Computed values

According to optB86b-vdW, a 5-layer stack of BN in Ab Bc Ca Ab Ba stacking (sites lettered from the bottom, anions in capitals) (remark: not checked against measurements) has a lattice parameter fixed to that of the isolated monolayer of 2.510 angstrom, an interlayer E_bind (per interface) of 25.47 meV Å⁻², a ΔV (top vacuum − bottom vacuum) of 435.4 mV and a 2D electric polarization along the upward surface normal of 3.855 pC/m.

According to r2SCAN+rVV10, a 5-layer stack of WSe2 in AbA BcB CaC AcA CaC stacking (site order: bottom to top, uppercase = anion) has a lattice parameter fixed to that of the isolated monolayer of 3.303 angstrom.

At the LDA level, a 4-layer stack of MoSe2 in AbA BcB CbC BcB stacking (sites lettered from the bottom, anions in capitals) (remark: not checked against measurements) shows a lattice parameter fixed to that of the isolated monolayer of 3.244 angstrom, a ΔV (top vacuum − bottom vacuum) of -69.4 mV and a 2D electric polarization along the upward surface normal of -0.614 pC/m.

According to r2SCAN+rVV10, a 5-layer stack of WS2 in AbA CaC BcB CbC BaB stacking (sites lettered from the bottom, anions in capitals) has a lattice parameter fixed to that of the isolated monolayer of 3.173 angstrom.